{"formula": "MnTiI4", "sg": "P-3m1", "xc": "r²SCAN+U+rVV10", "magnetization M [μB/atom]": 0.00}
{"formula": "Sr2CuWO6", "sg": "I4/m", "xc": "hybrid DFT (HSE06)", "magnetization M [μB/atom]": 0.00}